Within DD-r2SCAN, substitutional C on the O site (C<sub>O</sub>) in monoclinic zirconium oxide (P2<sub>1</sub>/c, no. 14) (O site with 3 Zr ligands, mean bond length 2.09 Å, net spin moment 1 μB when the charge is +1 and 0 μB when it is 0, metastable geometry at charge 0) (remark: one charge is never the lowest (negative U); such values missed their lab check) is found to have an emission width at 0 K (electron capture at charge +1) of 0.55 eV. Cu on Mg's site in MgO (Fm-3m) (net spin 1 μB at charge 0 and 0 μB at charge -1) was studied in r²SCAN (remark: such values missed their lab check), where its emission width at 0 K (electron capture at charge 0) equals 0.71 eV and its emission width at 0 K (hole capture at charge -1) equals 0.69 eV. A Bi–Si defect pair (Bi<sub>Si</sub>–Si<sub>i</sub>) in c-silicon (spin-polarized, total moment 1 μB at charge state 0 and 0 μB at charge state -1) was studied in DD-r2SCAN (remark: it has rearranged away from the named sites; such values missed their lab check), where its emission width at 0 K (electron capture at charge 0) equals 0.06 eV and its emission width at 0 K (hole capture at charge -1) equals 0.06 eV. Substitutional Sb on the Hf site (Sb<sub>Hf</sub>) in zircon-type hafnium orthosilicate (spin-polarized, total moment 0 μB at charge state +1 and 1 μB at charge state 0) was studied in DD-r2SCAN (remark: one charge is never the lowest (negative U); such values missed their lab check), where its emission width at 0 K (electron capture at charge +1) equals 0.74 eV and its emission width at 0 K (hole capture at charge 0) equals 0.66 eV. A Ca–H defect pair (Ca<sub>Al</sub>–H<sub>i</sub>) in wurtzite aluminum nitride (P6<sub>3</sub>mc, no. 186) (spin-polarized, total moment 1 μB at charge state +1 and 0 μB at charge state 0) was studied in HISS (remark: such values missed their lab check), where its emission width at 0 K (electron capture at charge +1) equals 0.59 eV. Within DD-r2SCAN, a F–H defect pair (F<sub>O</sub>–H<sub>i</sub>) in ordered Hf<sub>0.5</sub>Zr<sub>0.5</sub>O<sub>2</sub> (Pc, no. 7) (at an O site coordinated by 1 Hf and 2 Zr (mean distance 2.11 Å), magnetic moment 0 μB in charge state 0 and 1 μB in charge state -1) (remark: one charge is never the lowest (negative U); the host also self-traps holes; such values missed their lab check) is found to have an emission width at 0 K (hole capture at charge -1) of 0.46 eV. Within r²SCAN, a Sr–vacancy defect pair (Sr<sub>Hf</sub>–Vac<sub>O</sub>) in monoclinic hafnium dioxide (3-fold Hf-coordinated O site, mean distance 2.08 Å, total magnetic moment 1 μB for q = -1 and 0 μB for q = -2) (remark: the host also self-traps holes; such values missed their lab check) is found to have an emission width at 0 K (hole capture at charge -2) of 0.47 eV. A Sc–C defect pair (Sc<sub>Si</sub>–C<sub>i</sub>) in 4H-silicon carbide (Si(k) site, total magnetization 0 μ_B (q = +3) and 1 μ_B (q = +2)) was studied in HISS (remark: the same atoms are lower as another defect; one charge is never the lowest (negative U); an unsure charge correction; such values missed their lab check), where its emission width at 0 K (electron capture at charge +3) equals 0.48 eV. A vacant B site (Vac<sub>B</sub>) in boron nitride (F-43m, no. 216) (spin-polarized, total moment 2 μB at charge state -1 and 1 μB at charge state -2) was studied in HISS (remark: such values missed their lab check), where its emission width at 0 K (hole capture at charge -2) equals 0.52 eV. Within DD-r2SCAN, a vacant P site (Vac<sub>P</sub>) in zinc-blende gallium(III) phosphide (spin-polarized, total moment 0 μB at charge state +1 and 1 μB at charge state 0) (remark: one charge is never the lowest (negative U); such values missed their lab check) is found to have an emission width at 0 K (electron capture at charge +1) of 0.13 eV and an emission width at 0 K (hole capture at charge 0) of 0.19 eV. Tc on In's site in bixbyite In2O3 (Ia-3) (on the In site with 6 O neighbours at a mean 2.18 Å, net spin 2 μB at charge +2 and 3 μB at charge +1, in a metastable form at charge +2) was studied in HSE (remark: such values missed their lab check), where its emission width at 0 K (electron capture at charge +2) equals 0.52 eV. Substitutional Hf on the Y site (Hf<sub>Y</sub>) in cubic yttrium(III) oxide (Ia-3, no. 206) (Y site with 6 O ligands, mean bond length 2.28 Å, net spin moment 1 μB when the charge is 0 and 0 μB when it is -1, metastable geometry at charge -1) was studied in HSE (remark: a lower electronic state was found; the host also self-traps holes; such values missed their lab check), where its emission width at 0 K (hole capture at charge -1) equals 0.49 eV.